CuNbO3 in P21/c, Cu on Nb's site | r2SCAN with HSE06 band edges (remark: further charges may be stable) | E$_{CBM}$ - E(2-/3-) 0.65 eV | E$_{CBM}$ - E(3-/4-) 0.45 eV
BaCrO4 in Pnma, on the r2SCAN structure | G0W0@r2SCAN | calculated direct band gap 5.10 eV [observed: band gap 2.6 eV]
Pd$_{6}$Pt$_{2}$Zr in P4$_{2}$/mnm, #136 | r²SCAN | electric field gradient V$_{zz}$ at Pt -6.92 ×10²¹ V/m² | EFG asymmetry (Pt) 0.22
FeRh$_{4}$Zn$_{3}$ in Pmmm, #47 | r2SCAN+SOC | magnetic anisotropy energy density 0.064 MJ/m³ | magnetocrystalline anisotropy energy 0.043 meV per magnetic atom
Zr3Ti2Pt3 in P63/mcm | r²SCAN | electric field gradient V$_{zz}$ at Pt -11.9 ×10²¹ V/m² | EFG asymmetry (Pt) 0.55
Au$_{4}$Cs$_{5}$F in I4, #79, 197Au Mössbauer effect | r²SCAN | Mössbauer quadrupole splitting of gold -0.19 mm/s | electric field gradient V$_{zz}$ at Au -1.59 ×10²¹ V/m² | EFG asymmetry (Au) 0.87
AuPd$_{3}$Si$_{4}$Y$_{2}$ in P-4m2, #115, 197Au Mössbauer effect | r²SCAN | Mössbauer quadrupole splitting of gold -0.13 mm/s | electric field gradient V$_{zz}$ at Au -1.22 ×10²¹ V/m² | EFG asymmetry (Au) 0.00
AuBiIn in C2/m, #12 | r2SCAN+rVV10 | electric field gradient V$_{zz}$ at Au 10.9 ×10²¹ V/m² | EFG asymmetry (Au) 0.02 | size of the Au NMR quadrupolar coupling C$_{Q}$ 144 MHz | highest-frequency Au NQR line 71.8 MHz
Ca$_{3}$N$_{6}$Pu$_{2}$Zn in C2/m, #12 | r2SCAN shifted to the HSE06 gap | calculated optical absorption onset relative to E$_{g}$ 0.01 eV | photon energy at which the direct absorption coefficient reaches 10 μm⁻¹ 2.62 eV | ideal PCE at 0.5 μm absorber thickness (direct transitions only) 10.7 %
NbS$_{4}$Tc in Pm, #6 | r2SCAN+rVV10 shifted to the HSE06 gap | coefficient of direct absorption for 589 nm light 24 per μm
CuMgSr$_{6}$ in Amm2, #38 | r²SCAN | size of the Cu NMR quadrupolar coupling C$_{Q}$ 11.5 MHz | highest-frequency Cu NQR line 5.75 MHz
BIr$_{2}$RuY in P4/mmm, #123 | r²SCAN | size of the B NMR quadrupolar coupling C$_{Q}$ 0.103 MHz | highest-frequency B NQR line 0.052 MHz